## (010)-oriented Ag1 As1 F2 O2 surface in #65
r2SCAN results
ionisation energy: 7.13 eV

## (001)-oriented Cu1 Nb1 S3 surface in #62
r2SCAN results
ionisation energy: 5.84 eV

## (010)-oriented wurtzite-derived zinc antimony nitride surface
r2SCAN+rVV10 results
ionisation energy: 4.97 eV

## (121)-oriented ordered In₁.₅Al₀.₅O₃ surface in #62
r2SCAN results
ionisation energy: 6.27 eV

## BiGa2S4 in P4/nnc, (100) surface
r2SCAN results
ionisation energy: 6.53 eV

## (110)-oriented Cs1 La1 O6 Ti2 surface in #221
r2SCAN+rVV10 results
ionisation energy: 5.08 eV

## (130)-oriented O6 Sb1 Sr2 V1 surface in #36
r2SCAN results
ionisation energy: 4.53 eV

## (100)-oriented Cs2 O7 Sc4 surface in #12
r2SCAN+rVV10 results
ionisation energy: 2.78 eV

## (010)-oriented Ag2 Cd1 Ge1 S4 surface in #7
r2SCAN+rVV10 results
ionisation energy: 5.98 eV

## (110)-oriented Bi1 O9 V3 surface in #20
r2SCAN results
ionisation energy: 7.21 eV

## (100)-oriented Bi1 Na1 Te2 surface in #227
r2SCAN+rVV10 results
ionisation energy: 5.08 eV

## MgCd2O3 in Cmc21, (100) surface
r2SCAN results
ionisation energy: 6.01 eV

## Sc₂SiO₅ (scandium oxyorthosilicate) in #2, (010) surface plane
r2SCAN results
ionisation energy: 6.71 eV

## (110)-oriented Al1 Ba1 O6 Pb1 Sb1 surface in #216
r2SCAN results
ionisation energy: 5.78 eV

## (001)-oriented layered perovskite Rb₂La₂Ti₃O₁₀ surface
r2SCAN+U+rVV10 results
ionisation energy: 3.63 eV

## (120)-oriented Al2 Mg2 N4 Sr1 surface in #83
r2SCAN results
ionisation energy: 2.69 eV

## Tl2Te in P63/mmc, (0001) surface
r2SCAN results
ionisation energy: 3.60 eV

## GeAs in C2/m, (100) surface
r2SCAN results
ionisation energy: 5.39 eV

## Li7BiS2 in C2/m, (310) surface
r2SCAN results
ionisation energy: 3.42 eV

## Na₂MoO₄ (sodium molybdate) in #62, (010) surface plane
r2SCAN results
ionisation energy: 6.31 eV

## BeMoN2 in R3m, (11-20) surface
r2SCAN results
ionisation energy: 4.11 eV

## Nb₂O₃ (niobium(III) oxide) in #148, (10-11) surface plane
r2SCAN results
ionisation energy: 4.57 eV

## (100)-oriented Cu1 N3 Si2 surface in #36
r2SCAN results
ionisation energy: 5.56 eV

## PbSi3C4 in P-43m, (110) surface
r2SCAN results
ionisation energy: 4.83 eV